At the r2SCAN meta-GGA level, Fe₃Ge₄RhY₂ in No. 115 shows a highest magnetic moment on any atom of 2.94 Bohr magnetons, a spontaneous magnetization of 0.60 T, an absolute DOS spin polarization at E_F of 23 % and an energy advantage of parallel spin alignment over the best alternative arrangement of 13 meV per magnetic atom.
At the r2SCAN meta-GGA level, Fe₂Ga₄Mo in No. 139 shows a highest magnetic moment on any atom of 2.78 Bohr magnetons, a spontaneous magnetization of 0.58 T, an absolute DOS spin polarization at E_F of 42 % and an energy advantage of parallel spin alignment over the best alternative arrangement of 25 meV per magnetic atom.
At the r2SCAN+rVV10 level, GeMnS₃ in No. 122 shows a highest magnetic moment on any atom of 4.12 Bohr magnetons, a spontaneous magnetization of 0.00 T and an energy advantage of parallel spin alignment over the best alternative arrangement of -113 meV per magnetic atom.
According to r2SCAN meta-GGA, B₃Ti₇ in No. 12 (remark: the magnetic order is undecided) has a highest magnetic moment on any atom of 0.22 Bohr magnetons, a spontaneous magnetization of 0.00 T, an absolute DOS spin polarization at E_F of 0.00 % and an energy advantage of parallel spin alignment over the best alternative arrangement of -1 meV per magnetic atom.
At the r2SCAN+U level, Co₄MnO₅ in No. 44 shows a highest magnetic moment on any atom of 3.93 Bohr magnetons, a spontaneous magnetization of 0.00 T and an energy advantage of parallel spin alignment over the best alternative arrangement of -115 meV per magnetic atom.
At the r2SCAN+U level, Cu₆HfO₈ in No. 225 shows a highest magnetic moment on any atom of 0.62 Bohr magnetons, a spontaneous magnetization of 0.00 T and an energy advantage of parallel spin alignment over the best alternative arrangement of -51.9 meV per magnetic atom.
At the r2SCAN+U level, V4SiCO8 in P-1 shows a highest magnetic moment on any atom of 0.89 Bohr magnetons, a spontaneous magnetization of 0.14 T and an energy advantage of parallel spin alignment over the best alternative arrangement of -53.6 meV per magnetic atom.
At the r2SCAN meta-GGA level, BiCsTeTi₂ in No. 107 shows a highest magnetic moment on any atom of 1.51 Bohr magnetons, a spontaneous magnetization of 0.00 T, an absolute DOS spin polarization at E_F of 0.00 % and an energy advantage of parallel spin alignment over the best alternative arrangement of -9 meV per magnetic atom.
According to r2SCAN meta-GGA, Cr₄Si in No. 166 has a highest magnetic moment on any atom of 1.59 Bohr magnetons, a spontaneous magnetization of 0.00 T, an absolute DOS spin polarization at E_F of 0.00 % and an energy advantage of parallel spin alignment over the best alternative arrangement of -78 meV per magnetic atom.
At the r2SCAN+U level, BaCo₄O₇Ru in No. 9 (remark: the magnetic order is undecided) shows a highest magnetic moment on any atom of 2.42 Bohr magnetons and a spontaneous magnetization of 0.29 T.
According to r2SCAN meta-GGA, InMo₃N₅ in No. 63 (remark: the magnetic order is undecided) has a highest magnetic moment on any atom of 1.13 Bohr magnetons, a spontaneous magnetization of 0.12 T, an absolute DOS spin polarization at E_F of 77 % and an energy advantage of parallel spin alignment over the best alternative arrangement of 4 meV per magnetic atom.
At the r2SCAN+U+rVV10 level, AuCrF₇ in No. 2 shows a highest magnetic moment on any atom of 1.56 Bohr magnetons, a spontaneous magnetization of 0.00 T and an energy advantage of parallel spin alignment over the best alternative arrangement of -3 meV per magnetic atom.
According to r2SCAN meta-GGA, FeNi2Ge2 in Cm (remark: the magnetic order is undecided) has a highest magnetic moment on any atom of 2.50 Bohr magnetons, a spontaneous magnetization of 0.38 T, an absolute DOS spin polarization at E_F of 3 % and an energy advantage of parallel spin alignment over the best alternative arrangement of 0.0 meV per magnetic atom.
At the r2SCAN meta-GGA level, AuHf₂V in No. 129 shows a highest magnetic moment on any atom of 1.49 Bohr magnetons, a spontaneous magnetization of 0.00 T, an absolute DOS spin polarization at E_F of 0.00 % and an energy advantage of parallel spin alignment over the best alternative arrangement of -28 meV per magnetic atom.
According to r2SCAN+U, O₂SrTi in No. 51 has a highest magnetic moment on any atom of 0.43 Bohr magnetons, a spontaneous magnetization of 0.00 T, an absolute DOS spin polarization at E_F of 0.00 % and an energy advantage of parallel spin alignment over the best alternative arrangement of -21 meV per magnetic atom.
According to r2SCAN+rVV10, Cr₂Se₅Sn in No. 5 (remark: the magnetic order is undecided) has a highest magnetic moment on any atom of 2.92 Bohr magnetons, a spontaneous magnetization of 0.10 T and an energy advantage of parallel spin alignment over the best alternative arrangement of -9 meV per magnetic atom.